V_O–H complex near the o-Hf₀.₅Zr₀.₅O₂(100)/a-SiO₂ interface, within non-crystalline SiO₂, 1.9 Å from interface no. 1; DFT-r2SCAN (remark: one site in one model; the passivant doesn't stay bonded at the defect; not checked against measurements); passivation reaction energy (negative if exothermic) exchanging atoms with H₂ molecules, Fermi level at mid-gap of orthorhombic Hf₀.₅Zr₀.₅O₂: -0.95 eV
In vacancy near the interface of HfO₂ on an In-terminated InAs(001) surface, 6.7 Å into the InAs from interface 2, the lower cation-terminated (001) face of InAs against HfO2, at a site bonded to 4 As; TASK (remark: one site in one model; a metastable level in HSE06; a broken-symmetry spin state; the same calculation in HSE06 missed its lab check); Fermi level position above the InAs VBM where the stable charge state changes between -1 and -2: 0.12 eV
Ga₃AlP₄ in P4̄3m, #215, Cr atom occupying a Ga lattice site, atomically ordered alloy; DFT-HSE06 (remark: this method missed its lab check on levels); 0–0 transition energy for electron capture starting from charge state 0: 1.32 eV; relaxation energy for electron capture in charge state 0: 0.20 eV; average phonon energy for electron capture in charge state 0: 36 meV; lower bound on the Huang–Rhys factor S for electron capture in charge state 0: 5.5; classical barrier height E_b for radiationless electron capture at defect charge 0: 1.56 eV; PL peak position for radiative electron capture by the 0 charge state: 1.12 eV
near-interface O vacancy in Al₂O₃/Al₀.₂₅Ga₀.₇₅N(0001), 1.1 Å into the amorphous Al2O3 from interface 1, the Ga face, (0001), of Al0.25Ga0.75N against Al2O3, total charge +2, reaction: H in the O vacancy + H on a nearby anion → the vacancy + H2; r2SCAN + harmonic transition-state theory (remark: one path at one site in one model; the reactants have a lower arrangement; only H's modes are counted, with one too many at the saddle; no tunnelling; not checked against measurements); KIE (k_H/k_D) of the forward reaction at 125 °C: 2.1; KIE (k_H/k_D) of the forward reaction at 400 °C: 1.4
β-Ga₂O₃, Li–H complex (Li_Ga–Hᵢ), charge +1, spin 1, on the Ga site with 4 O at a mean 1.84 Å, about Cs symmetry, nucleus: O with 3 Ga at 1.85 to 2.01 Å, 2.44 Å from the atom with the most spin, mean of 2 alike; r2SCAN on HSE06 geometries (remark: in a test radical the isotropic part was over 25% off the all-electron value); ¹⁷O Fermi contact term: -23.8 MHz; ¹⁷O anisotropic hfi parameter (A∥ − a)/2: -16.3 MHz
RhSi in Pnma, #62, Pt diffusion by exchange with a vacancy, Rh-substitutional, in a pair with V_Rh, axes chosen so that c > a > b, rich limits at Δμ_i = 0 or zero vacancy formation energy, whichever is reached first, without other compounds; RPBE on r2SCAN geometries (remark: the same calculation in r2SCAN missed its lab check; diffusion in real samples may be far faster); Q with thermal equilibrium vacancies (Rh-rich limit): 5.26 eV; Q with thermal equilibrium vacancies (Si-rich limit): 3.68 eV
HfO₂:(Al,W) in the polar Pca2₁ phase, on 6.25% and 3.12% of cation sites respectively, relaxed lattice parameters and positions (zero stress), one Hf₂₉Al₂WO₆₄ SQS, no configurational averaging; r2SCAN+rVV10; ECN of Al: 5.6; average bond distance of Al to its bonded neighbors: 1.963 Å; ECN of Hf: 6.6; average bond distance of Hf to its bonded neighbors: 2.124 Å; ECN of W: 5.9; average bond distance of W to its bonded neighbors: 1.942 Å
wurtzite-structured Al₀.₆₇Sc₀.₃₃N(0001) thin film with ruthenium (0001) top and bottom electrodes shorted together, 8 cation planes thick, ordered alloy with zigzag chains of the rarer cation, hcp Ru strained to fit the film, abrupt single-domain model, with 1/3 N added for each outermost cation at its top interface; r2SCAN+rVV10 (remark: not checked against measurements); change in mean electron barrier of both interfaces on polarization reversal (P_up − P_down): -0.20 eV; excess energy of the P↑ state over the P↓ state: -1.16 J/m^2; top-electrode voltage at which both polarization states are equally stable (to first order): 0.54 V
CuCl2(001), top Cu atom (originally bonded to 4 Cl) carrying 2 PF3, 1.67 nm² cell; r2SCAN+rVV10 (remark: a lower magnetic state may exist; an electron also moves, which the equation doesn't show; another spin state is close in energy; its electronic state is in doubt); Cu Bader charge: 0.56 e; net Bader charge of all ligands: 0.17 e; outward shift of the Cu atom: 2.84 Å; shortest bond length between the Cu atom and the surface: 2.29 Å; number of remaining Cu–surface bonds: 2
zinc-blende InP in F-43m, Rh on In's site, net spin 0 μB at charge +2 and 1 μB at charge +1; HISS (remark: from an extrapolated curve; such barriers missed their lab check, and real ones can be far lower); electron capture barrier E_b (classical, CCD, initial charge state q = +2): 1.88 eV
zircon-type HfSiO₄, Co atom occupying a Hf lattice site, M_tot = 5 μ_B at q = 0, M_tot = 4 μ_B at q = -1; DD-r2SCAN (remark: such values missed their lab check); emission bandwidth at 0 K for electron capture by a center of charge 0: 0.62 eV
baddeleyite (ZrO₂), F–Nb complex (F_O–Nb_Zr), charge 0, spin 1, on the O site with 3 Zr at a mean 2.09 Å, about C1 symmetry, nucleus: F with 2 Zr at 2.15 to 2.26 Å and 1 Nb at 2.22 Å, part of the defect, 2.22 Å from the atom with the most spin; PBEsol on HSE06 geometries (remark: in a test radical the isotropic part was over 25% off the all-electron value); ¹⁹F isotropic hyperfine interaction A_iso: -5.19 MHz; anisotropic hf coupling A_aniso of ¹⁹F (A∥ = A_iso + 2A_aniso): 10.6 MHz